formula; symmetry; case; functional; density [g/cc]; cohesive energy [eV/atom]
AuBO3; C2; no spin; r2SCAN; 6.70; 4.79